First-principles data

Q: What does HSE06-D3(BJ)//r2SCAN+rVV10 give for the reaction Si3H8(g) → Si2H5* + SiH3* (dissociative adsorption) at two neighbouring rebonded atoms at a step's foot (bare Si and bare Si) on otherwise H-covered Si(001)-(2×1) with SB steps (rebonded) (4.73 nm² slab cell) (remark: r2SCAN+rVV10 missed its lab check on barriers; a barrierless path may exist)?
A: The activation energy with respect to the adsorbed reactant is 0.20 eV, the TS energy vs. separated reactants is -0.61 eV, the reverse activation energy is 2.50 eV and the overall barrier height, largest energy difference between any state and a later, higher one is 0.20 eV.

Task: estimate the r2SCAN+rVV10 result for the reaction O-H* + SiMe3(OMe) → O-SiMe2(OMe)* + CH4 (first ligand exchange) on α-cristobalite SiO2(101) with 4.9 Q3 silanols (single Si-OH) per nm² (1.63 nm² slab cell) (remark: this method missed its lab check on barriers).
Answer: activation energy with respect to the adsorbed reactant 1.92 eV, TS energy vs. separated reactants 1.12 eV and activation energy of the reverse reaction starting from the adsorbed products 3.20 eV